AuTaO$_3$ in C2/m was studied in r2SCAN with the gap of HSE06, with independent particles, where its n$_{max}$ at 633 nm equals 2.46.
Within r2SCAN+rVV10, a chalcopyrite BeGeAs$_2$(110) slab is found to have a surface energy γ of 1.07 J/m2.
Within Boltzmann equation in PET-MAD, on a structure that the potential relaxed and DFT didn't, YScO$_3$ in R$\bar{3}$ (temperature: 300) is found to have a Tr(κ$_L$)/3 at room temperature (BTE, ML interatomic potential) of 9.71 W/mK, a largest eigenvalue of the κ$_l$ tensor at room temperature (MLIP + BTE) of 9.81 W/mK, a MLIP-BTE phonon thermal conductivity at room temperature, minimised over all directions of 9.66 W/mK, a ratio of maximum to minimum directional lattice thermal conductivity at room temperature from the Boltzmann transport equation with a machine learning interatomic potential of 1.02, a mean lattice contribution to the thermal conductivity at room temperature with all elements monoisotopic (Boltzmann equation, machine-learnt potential) of 9.72 W/mK and a MLIP-BTE average phonon linewidth normalized by frequency at room temperature of 1.70 %. In the lab, YScO3 (cubic sesquioxide, Ia-3) shows a thermal conductivity of 4.1 W/(m K) (single crystal, undoped).
Within AMSET (on r2SCAN's bands), In$_3$AsP$_2$ in Imm2 (wavelength: 670, thickness: 2000, diameter: 20, bias: 3, gap: HSE06, bands: semilocal, hole mobility: 500) (remark: with an input set by hand) is found to have an electron drift mobility in the photodiode of 4984.4 cm2/V·s.